We ran TASK on D0a MoNi3 (with the a axis shorter than b) (remark: not checked against measurements) and found that its ballistic-limit conductance per cross-sectional area, current crossing the (111) plane is 0.700 ×10¹⁵ S/m² and its direction-averaged specific Sharvin conductance is 0.733 ×10¹⁵ S/m².
We ran ωB97X-D3(BJ) on gaseous W(OH)4⁺ (doublet, cation of: tetrahydroxotungsten) and found that its zero-point energy is 1.447 eV.
We ran r2SCAN with HSE06 band edges on Fe replacing Si in sinoite (disilicon dinitride oxide) (remark: this method missed its lab check on levels) and found that its zero-phonon line (ZPL) for electron capture at q = 0 is 4.88 eV, its d_FC (electron capture, initial charge state 0) is 0.80 eV, its average phonon energy for electron capture in charge state 0 is 104 meV, its lower limit of the Huang-Rhys parameter for electron capture at q = 0 is 7.7, its classical activation energy for non-radiative electron capture by a centre of charge 0 is 5.20 eV and its full width at half maximum of the emission band at room temperature for electron capture at charge 0 is 0.69 eV.
When I41/amd TiO2 (anatase) as a freestanding (100) slab 9 cation layers thick (bare) is calculated with one-shot HSE06 on r2SCAN+rVV10 orbitals and geometries (remark: this method missed its lab check; the k-mesh can miss a band edge), the ionization energy from the bulk VBM averaged over both surfaces is 8.14 eV.
We ran binary-encounter-Bethe (BEB) theory on Hartree-Fock orbitals with an ωB97M-V threshold on gaseous ZnF(NH2) (name: amidofluorozinc) (remark: not checked against measurements) and found that its σ_ion (total, electron impact, 12 eV) is 0.211 Å², its σ_ion (total, electron impact, 15 eV) is 0.560 Å², its σ_ion (total, electron impact, 20 eV) is 1.60 Å², its σ_ion (total, electron impact, 30 eV) is 3.38 Å², its σ_ion (total, electron impact, 50 eV) is 5.22 Å² and its σ_ion (total, electron impact, 70 eV) is 5.91 Å².
We ran HISS on a Zr monovacancy in m-zirconium dioxide (net spin 0 μB at charge -2 and 1 μB at charge -3, in a metastable form at charge -3) (remark: one charge is never the lowest (negative U); a lower electronic state was found; the carrier changes its orbital on the way; one vibration describes it poorly; from an extrapolated curve; such barriers missed their lab check, and real ones can be far lower) and found that its nonradiative electron capture barrier in the Marcus approximation, charge state -2 before capture is 0.08 eV.
When the reaction O-H* + HfCp2Cl2 → O-Hf(C5H5)2Cl* + HCl (HfCp2Cl2 = dichlorobis(cyclopentadienyl)hafnium) at a full inhibitor layer of (dimethylamino)trimethylsilane (bound by SiMe3(NMe2) + H* → SiC3H9* + C2H7N; 2.5 per nm²), less one molecule per cell, on amorphous HfO2 with 6.7 OH per nm² (1.19 nm² cell, gas at 10 Pa) is calculated with transition-state theory on r2SCAN+rVV10 (remark: not checked against measurements; from a constrained structure, not a true saddle; one patch of a glass that a learned potential made; with estimated vibrations), the log10(net TOF / s⁻¹) at 150 °C, without competing reactions is -5.3, the log10(net TOF / s⁻¹) at 250 °C, without competing reactions is -4.4 and the log10(net TOF / s⁻¹) at 350 °C, without competing reactions is -3.7.
We ran HSE06 on r2SCAN geometries on an O atom (bonded to 2 In and 1 Ga; 3.18 Å from the defect) at an O vacancy (charge +2; the missing O was bonded to 2 In and 1 Ga; nearest metals In at 2.3 Å, In at 2.4 Å, Ga at 2.6 Å, Zn at 3.4 Å and Ga at 3.5 Å) in amorphous In-Ga-Zn-O (In:Ga:Zn = 3:1:2) (remark: such values missed their lab check; a learned potential made the glass) and found that its nuclear quadrupole coupling constant C_Q of ¹⁷O is 5.34 MHz.
When a Cl atom (bonded to 3 Ru of the surface) of reacted SiHCl3 (split into Cl2Si (on O and Ru), H (on Ru) and Cl (on Ru)) on O-precovered Ru(0001) (0.25 ML, hcp sites, 2×2) (coverage 0.99 per nm²) is calculated with r2SCAN+rVV10 (remark: other products may be lower), the shortest Cl(adsorbate)–Ru(surface) bond length is 2.47 Å, the longest Cl–Ru(surf) bond length is 2.48 Å and the perpendicular height above the outermost heavy atom of the adsorbate-free substrate is 0.8 Å.
We ran HSE06 on r2SCAN geometries on an O atom (bonded to 3 In and 1 Ga; to 2 In and 1 Ga without the defect; 3.84 Å from the defect) at an O vacancy (charge 0; the missing O was bonded to 1 In and 2 Ga; nearest metals Ga at 1.7 Å, Ga at 1.7 Å, In at 2.5 Å, In at 2.9 Å and Ga at 3.2 Å) in a-InGaO (In:Ga = 1:1) (remark: such values missed their lab check; a learned potential made the glass) and found that its nuclear quadrupole coupling constant C_Q of ¹⁷O is -2.22 MHz.
When the reaction Ru(chd)(CO)3 → Ru(chd)(CO)2* + CO* (Ru(chd)(CO)3 = tricarbonyl(1,3-cyclohexadiene)ruthenium) on clean (111) surface of copper (0.88 nm² cell) is calculated with RPBE//r2SCAN+rVV10 (remark: r2SCAN+rVV10 missed its lab check on barriers; a lower, reacted state exists), the activation barrier from the adsorbed state is 0.26 eV.
We ran HSE06 on r2SCAN geometries on an O atom (bonded to 3 In at 2.09 to 2.11 Å) in amorphous In2O3 (defect-free, quenched sample 1) (remark: such values missed their lab check; a learned potential made the glass) and found that its nuclear quadrupole coupling constant C_Q of ¹⁷O is 6.06 MHz.
We ran r²SCAN on a Ga atom (bonded to 4 O; 3.46 Å from the defect) at an O vacancy holding two H (charge +2; as one H on metal and a hydroxyl; the missing O was bonded to 1 In, 1 Ga and 1 Zn; nearest metals In at 2.0 Å, Ga at 2.0 Å, Zn at 2.5 Å, Zn at 2.9 Å and Ga at 2.9 Å) in melt-quenched amorphous InGaZnO4 (quench rate 3 K/ps) (remark: such values missed their lab check; a learned potential made the glass) and found that its NQCC C_Q for Ga-71 is -18.0 MHz and its EFG asymmetry parameter η is 0.20.
When an In atom (neighbours O at 2.01, 2.14, 2.19 and 2.25 Å; H at 1.83 Å; nearest metal In at 3.22 Å; 1.83 Å from the defect) at an O vacancy holding one H (charge +1; as H on metal; the missing O was bonded to 3 In and 1 Zn; nearest metals In at 2.0 Å, Zn at 2.5 Å, In at 2.6 Å, In at 2.8 Å and In at 3.0 Å) in amorphous In-Zn oxide (In:Zn = 5:1) is calculated with r²SCAN (remark: not checked against measurements; a learned potential made the glass; without the cell's charged background, about 0.2 eV higher per unit of positive charge; with the core hole its sign may differ), the In 1s binding energy shift in the initial-state approximation, relative to the In mean in the pristine film is 0.56 eV and the In 1s BE shift (initial state only, same atom, defective minus pristine) is 0.31 eV.
We ran r2SCAN+rVV10 on a full inhibitor layer of (diethylamino)trimethylsilane (bound by SiMe3(NEt2) → SiC7H18N* + ½ H2) on clean (110) surface of tungsten (1.48 nm² cell, 2.0 molecules per nm²) (remark: this method missed its lab check on layers' densities and losses) and found that its mean ΔE_rxn per molecule is -1.35 eV and its energy change on re-adsorption of the most loosely bound inhibitor molecule is -1.24 eV.
We ran LAK ΔSCF on r2SCAN geometries on a Ga atom (neighbours O at 1.78, 1.85 and 1.90 Å; H at 1.59 Å; nearest metal In at 3.08 Å; 1.59 Å from the defect) at an O vacancy holding one H (charge -1; as H on metal; the missing O was bonded to 2 In and 1 Ga; nearest metals Ga at 1.8 Å, In at 2.2 Å, In at 2.2 Å, Ga at 3.4 Å and In at 3.5 Å) in amorphous In-Ga-Zn-O (In:Ga:Zn = 2:3:1) (remark: not checked against measurements; a learned potential made the glass; it may ionize in a larger cell; metals trap two of the electrons, and in HSE06 such forms are almost never as stable as charge +1; includes a lasting rearrangement of the glass; without the cell's charged background, about 0.2 eV higher per unit of positive charge) and found that its Ga 2p binding energy relative to the average for gallium in the defect-free film is 0.28 eV.
We ran a collision-limit estimate on ωB97M(2)//PBE0-D3(BJ) on the gas-phase reaction Ti(OtBu)4 → Ti(OtBu)3 + OtBu (remark: not checked against measurements) and found that its upper-bound log10 k(p→∞) at 200 °C, with k in s⁻¹ is -23.7, its upper-bound log10 k(p→∞) at 300 °C, with k in s⁻¹ is -15.6 and its upper-bound log10 k(p→∞) at 400 °C, with k in s⁻¹ is -9.9.
We ran scalar-relativistic MP2 on the Kr–Tl pair (neutral atoms, isolated) (lowest electronic state found, relative to the separate atoms) (remark: not checked against measurements; lacks spin-orbit coupling, which matters here) and found that its interaction energy at a separation of 1.8 Å is 12.90 eV, its interaction energy at a separation of 2 Å is 6.588 eV, its interaction energy at a separation of 2.2 Å is 3.372 eV, its interaction energy at a separation of 2.4 Å is 1.693 eV, its interaction energy at a separation of 2.6 Å is 0.813 eV and its interaction energy at a separation of 2.8 Å is 0.357 eV.
We ran PBE0-D3(BJ) on the gas-phase reaction GeH3(SiH3) → GeH2 + SiH4 (remark: the same calculation in ωB97M-V missed its lab check; the saddle lies below the separated products) and found that its one-step activation enthalpy at 298 K is 145.5 kJ/mol and its activation entropy ΔS‡ at T = 298 K and p = 1 bar for a single step is 7 J/(mol K).
When an adlayer of SiF on the Si termination of CoSi2(111) (1.12 nm² cell) is calculated with RPBE//rev-vdW-DF2 (remark: not checked against measurements; the surface itself rearranges; at best metastable in rev-vdW-DF2), the ΔE_f per adsorbate at θ = 13.5 nm⁻² (ref. HF(g), SiH4(g), H2(g)) is -0.56 eV.
We ran ωB97M(2)//PBE0-D3(BJ) on the gas-phase reaction In(iPr-amd) + H2O → In(OH) + HiPr-amd (iPr-amd: N,N'-diisopropylacetamidinato) (remark: not checked against measurements; the saddle lies below the separated products; the reactants first form a complex; the barrier from the reactants' complex may be much higher) and found that its enthalpy of activation, ΔH‡, at T = 298 K for a single step, with separated reactants as the zero of enthalpy is -18.4 kJ/mol.
When Nb-doped 2H-WS2 (P63/mmc) with 4.17% of W sites substituted (7.7×10²⁰ cm⁻³) (bulk layered crystal, periodic array of neutral dopants, at the undoped r2SCAN+rVV10 lattice, no spin-orbit coupling) is calculated with LAK on r2SCAN+rVV10 geometries (remark: the same calculation in HSE06 missed its lab check), the optical effective mass along c of the undoped host in the rigid-band approximation at the same hole concentration is 0.933 mₑ and the m_opt,⊥c of the pristine host under rigid-band hole doping to the same carrier concentration is 0.716 mₑ.
When Al on Ni's site in Ni5Al3 (Cmmm) (the 4h Ni site, with the a axis shorter than b) is calculated with PBEsol + defect scattering theory (remark: not checked against measurements), the direction-averaged residual resistivity per atomic percent in the dilute limit is 23.4 μΩ cm per at.%.
We ran r2SCAN molecular dynamics on one impact of a neutral 50 eV Ar atom on Si(100)-(2×1), with one Cl on each dimer atom (incident at 75° from the normal, on a line that passes 1.52 Å from Cl 1.9 Å above the top and 0.90 Å from Cl 1.9 Å above the top, slab at 0 K, depths below the host's highest atom, negative above it) (remark: one trajectory, not a mean) and found that its E_kin,proj(t = 119.5 fs) is 41.31 eV.
We ran HSE06 ΔSCF on r2SCAN+rVV10 geometries on an N atom (in C2H6N; bonded to 2 C, and to Al of the surface) of the adsorbed product of the step SiMe3(NMe2) → SiMe3* + NMe2* on bare AlN(10-10) (coverage 1.08 per nm²) (remark: not checked against measurements; the product may have lower forms) and found that its binding-energy offset of the N 1s XPS peak from that of N bonded to 2 C and one Si in gas-phase N-(trimethylsilyl)dimethylamine is -1.60 eV.
When the gas-phase protolysis AlH(CH3)2 + N2H4 → AlH(NH2NH)(CH3) + CH4 is calculated with CCSD(T)//ωB97X-D3(BJ) (remark: the same calculation in ωB97M-V missed its lab check on activation energies), the ΔH‡(298 K) relative to separated reactants on the singlet surface is 17.6 kJ/mol.
We ran transition-state theory on r2SCAN+rVV10 on the reaction O-H* + Ta(NMe2)5 → O-Ta(NMe2)4* + HNMe2 (Ta(NMe2)5 = pentakis(dimethylamido)tantalum) on Cu2O(100) with 5.6 bridging OH per nm² (a model of copper's native oxide) (1.43 nm² cell, gas at 10 Pa) (remark: this method missed its lab check on sticking probabilities) and found that its Arrhenius activation energy of the reaction from the adsorbed state at 250 °C is 0.20 eV, its lg(A/s⁻¹) for the forward reaction of the adsorbed reactant, T = 250 °C is 11.1, its log10 of the first-order rate constant for reaction of the adsorbed species, in s⁻¹, at 250 °C is 9.2, its log10 of the back-reaction rate constant in s⁻¹ at 250 °C is 3.4 and its log10 of the reaction probability at 250 °C is 0.0.
We ran LAK on r2SCAN geometries on an In atom (with a share of the trapped electrons; neighbours O at 2.16, 2.19, 2.48 and 2.56 Å; nearest metal Ga at 2.61 Å; 1.82 Å from the defect) at an O vacancy holding one H (charge -1; as H on metal; the missing O was bonded to 3 Ga; nearest metals Ga at 1.6 Å, In at 1.8 Å, Ga at 2.1 Å, Ga at 3.1 Å and Ga at 3.4 Å) in a-InGaO (In:Ga = 1:5) (remark: such values missed their lab check, which had only other elements; a learned potential made the glass; metals trap two of the electrons, and in HSE06 such forms are almost never as stable as charge +1; the sign means little, as η is near 1) and found that its ¹¹⁵In nuclear quadrupole coupling constant (C_Q) is 301 MHz and its EFG asymmetry parameter η is 0.96.
When an ordered monolayer of the phosphonic acid C11H23O3P (R-PO(OH)2 → RPO3H* + H*, R = undec-10-enyl, H* on a surface anion) on pristine α-Al2O3(0001) is calculated with optB88-vdW on rev-vdW-DF2 geometries (remark: not checked against measurements; a small difference, which magnifies errors; at one density or more, protons moved, so the layer isn't quite the equation's product; at one density or more, includes a rearrangement of the surface), the reaction energy per additional molecule as coverage goes from 2.56 to 3.41 nm⁻² (negative if favourable) is -2.9 eV and the reaction energy per additional molecule as coverage goes from 3.41 to 5.11 nm⁻² (negative if favourable) is -4.6 eV.
We ran B2GP-PLYP-D3(BJ)//ωB97X-D3(BJ) on the gas-phase dissociative electron attachment e⁻ + InMe2(dmae) → InMe2 + dmae⁻ (dmae: 2-dimethylaminoethoxo) (remark: not checked against measurements) and found that its 0 K thermochemical limit for the reaction is 2.40 eV.
We ran r2SCAN+rVV10 on ZrO2 (polar orthorhombic Pca2₁) doped with Sc on 6.25% of the cation sublattice and charge-balanced by vacancies on 1.56% of O sites ((001) film at -3% biaxial strain, one quasi-random Zr30Sc2O63 cell, uniform polarization reversal with oxygen crossing the cation planes, through Pbcm) (remark: not checked against measurements) and found that its polarisation switching barrier is 98.8 meV per formula unit, its end-point energy difference of the switching path (final minus initial) at fixed dopant arrangement is 1.4 meV per formula unit and its ½ΔP on switching, c-axis component is 64.4 μC/cm².
When LuNiPb (#189) (r2SCAN structure) is calculated with PBEsol + Boltzmann transport with a constant mean free path (remark: the same calculation in r2SCAN missed its lab check; so anisotropic that a polycrystal's value can lie far from the mean), the ordinary Hall coefficient for B ∥ a and ω_cτ ≪ 1 at 295 K (R_H < 0 for electrons) is 0.937 ×10⁻¹⁰ m³/C, the low-field ordinary R_H (295 K, H ∥ c) is 27.1 ×10⁻¹⁰ m³/C and the directionally averaged low-field Hall coefficient R_0 at T = 295 K is 9.64 ×10⁻¹⁰ m³/C.